Computed values

orthorhombic LaO4Ta by GW (G0W0@r2SCAN) -> calculated energy gap 5.43 eV
BePuRbSe3 (P21/m) by r2SCAN+rVV10 -> N_v at 300 K 2.9e+20 per cm³, E(VB) − E(VB−1) in the spin channel of the valence-band maximum 0.00 eV, magnitude of the VBM offset between spin channels 1.25 eV
Ag2GaInSr (Imm2) by r2SCAN -> elastic stiffness constant C11 85.5 GPa, elastic stiffness constant C12 27.3 GPa, elastic stiffness constant C13 53.2 GPa, elastic stiffness constant C22 87.9 GPa, elastic stiffness constant C23 53.0 GPa, elastic stiffness constant C33 79.7 GPa
PdRhSn (P63/mmc) by r2SCAN -> average Bader volume of Rh 17.0 Å^3, average Bader volume of Pd 16.3 Å^3, average Bader volume of Sn 15.5 Å^3
Ge2Sc5Te2 (Cmce) by r2SCAN -> electron occupation of the 5s subshell per tellurium atom 1.7, occupied Te 5s band center relative to the Fermi level -12.76 eV, electron occupation of the 5p subshell per tellurium atom 4.6, occupied Te 5p band center relative to the Fermi level -4.45 eV
Tl3Bi2SbSe6 (C2/m) by r2SCAN+rVV10 -> average net Bader charge per Tl atom 0.55 e, average net Bader charge per Bi atom 1.14 e, average net Bader charge per Sb atom 1.02 e, average net Bader charge per Se atom -0.82 e
C14H23NO2 (P-1) by r2SCAN+rVV10 -> electron effective mass in a direction tilted 10 degrees from the a axis 3.3 m_0, conduction-band effective mass at 13° from the normal to the (001) plane 6.0 m_0, electron effective mass m* along a direction tilted 4° from the reciprocal axis b* 15 m_0
CuNiS2 (Pmn21) by HSE06 -> calculated energy gap 0.00 eV
C20H14Te2 (C2/c) by r2SCAN+rVV10 shifted to the HSE06 gap -> refractive index n (λ → ∞) 2.03, high-frequency dielectric constant 4.13, refractive index at 589 nm 2.14, optical birefringence (λ → ∞) 0.363, birefringence at a wavelength of 589 nm 0.425, Abbe value 12
HPSrTc (P4/nmm) by r2SCAN -> electron occupation of the 4d subshell per technetium atom 6.3, occupied Tc 4d band center relative to the Fermi level -2.48 eV, electron occupation of the 3p subshell per phosphorus atom 3.8, occupied P 3p band center relative to the Fermi level -3.84 eV, electron occupation of the 1s subshell per hydrogen atom 1.6, occupied H 1s band center relative to the Fermi level -2.96 eV
C10H22I2N10NiS2 (P-1) by r2SCAN+rVV10 -> electric field gradient (EFG) V_zz at nickel nuclei -2.54 ×10²¹ V/m², η of the EFG at Ni 0.62, magnitude of e²qQ/h at the Ni site 9.97 MHz, frequency of the uppermost Ni NQR line 5.29 MHz, electric field gradient (EFG) V_zz at sulfur nuclei -23.2 ×10²¹ V/m², η of the EFG at S 0.80
FK2O2Rh (P-3m1) by r2SCAN shifted to the HSE06 gap -> ordinary index n_o at 589 nm (E ⊥ c) 2.21, n_c(589 nm) 1.87
Y6As5F (C2/m) by r2SCAN -> imaginary part of the interband dielectric function at 3 eV 7.6, imaginary part of the interband dielectric function at 5 eV 8.2
As2Ca3Pd (Pnma) by r2SCAN -> m_e* 0.81 m_0
AgMn4S8 (F-43m) by r2SCAN (remark: metallic, and in good metals electrons carry most of the heat) -> Pugh ratio (K/G) 2.59, v_l 4.90 km/s, shear wave velocity 2.47 km/s, mean sound speed 2.77 km/s, characteristic Debye temperature Θ 309 K, minimum phonon thermal conductivity 0.77 W/m-K
C6H18Cl4N2Pt (P21/c) by r2SCAN+rVV10 -> shortest N–H distance 1.02 angstrom, shortest H–C distance 1.09 angstrom, shortest N–Pt distance 2.08 angstrom, shortest Pt–Cl distance 2.32 angstrom
N2Sc3 (P-3m1) by r2SCAN -> Sc 3d projected DOS at the Fermi level (states/eV per Sc atom) 0.50, N 2p projected DOS at the Fermi level (states/eV per N atom) 0.026
LaPd7 (Fm-3m) by r2SCAN -> shortest La–Pd distance 2.86 angstrom, minimum Pd–Pd interatomic distance 2.86 angstrom
Ba3Pd4Sb4 (C2/m) by r2SCAN+rVV10 -> real part of the dielectric constant at a wavelength of 633 nm 1.3, ε″(633 nm) 8.5
CsO12P3Zr2 (R-3c) by r2SCAN -> B_0 114 GPa
LaMoBO6 (P21) by r2SCAN -> calculated E_g (direct) 4.25 eV
AsBa6Rh2 (C2/m) by r2SCAN+rVV10 -> net magnetization 0.04 μ_B/atom
BaO8SnV2 (P-3) by r2SCAN + SOC -> spin splitting of the valence band 0.00 meV, linear-in-k valence-band spin-splitting parameter 0.00 eV Å, spin-orbit-induced spin splitting in the conduction band 0.00 meV, conduction-band spin-splitting coefficient α 0.00 eV Å
CaIrY (C2/m) by r2SCAN -> minimum Ir–Ir interatomic distance 2.67 angstrom, shortest Y–Ir distance 2.78 angstrom, shortest Ca–Ir distance 2.98 angstrom
LaSn6Y (P4/mmm) by r2SCAN -> N(E_F) with SOC 0.64 per eV per atom
Ca3Au3Ga2 (Cmcm) by r2SCAN -> N(E_F) with SOC 0.51 per eV per atom
Rh9TiV2 (P4/mmm) by r2SCAN -> atomic volume 13.6 A^3/atom
B4CaMo (P6/mmm) by r2SCAN -> spectral position of the reflectivity minimum 490 nm, reflectance at the dip minimum 37 %
BP2Ru3Sc3 (P-62m) by r2SCAN -> volume-normalized absorption cross section of a small nanosphere in water (400–700 nm) 12 μm²/μm³, volume-normalized absorption cross section of a small nanosphere in water (700–1350 nm) 2.3 μm²/μm³
FeHfRuSc (F-43m) by r2SCAN -> shortest Hf–Fe distance 2.75 angstrom, shortest Sc–Fe distance 2.75 angstrom, shortest Sc–Ru distance 2.75 angstrom
Ca3In3NiSn2 (P-62m) by r2SCAN -> imaginary part of the interband dielectric function at 0.5 eV 19, imaginary part of the interband dielectric function at 0.75 eV 20, imaginary part of the interband dielectric function at 1 eV 33, imaginary part of the interband dielectric function at 1.25 eV 37, imaginary part of the interband dielectric function at 1.5 eV 29, imaginary part of the interband dielectric function at 2 eV 23
Ag4Ba2SnZn3 (P-4m2) by r2SCAN -> shortest Ag–Zn distance 2.66 angstrom, shortest Ag–Sn distance 2.79 angstrom, shortest Ba–Ag distance 3.54 angstrom